Relaxed structures from a DFT study of the gas-phase abstraction TaH3Cp2 + NH2 → TaH2Cp2 + NH3

They can include metastable forms and fragments. Learned potentials proposed many of the starting structures.

The reactants' complex (10 C, 15 H, 1 N and 1 Ta atoms, doublet), relaxed in ωB97X-D3(BJ):
27
pbc="F F F"
Ta -0.461 0.219 -0.37
C 0.738 -1.446 -1.578
H 1.631 -1.182 -2.143
C -0.587 -1.462 -2.08
H -0.893 -1.222 -3.096
C -1.451 -1.857 -1.018
H -2.532 -1.956 -1.078
C -0.647 -2.13 0.125
H -1.008 -2.49 1.086
C 0.702 -1.857 -0.21
H 1.553 -1.953 0.463
C -0.393 2.526 0.249
H -1.316 3.088 0.378
C 0.348 2.401 -0.962
H 0.098 2.864 -1.913
C 1.469 1.575 -0.7
H 2.23 1.285 -1.423
C 1.44 1.206 0.68
H 2.16 0.577 1.2
C 0.302 1.813 1.267
H 0.01 1.749 2.312
H -2.181 0.611 -0.289
H -1.225 0.824 -1.82
H -1.263 -0.036 1.176
N 0.827 -1.1 3.122
H 0.423 -1.297 4.046
H 0.026 -0.75 2.574
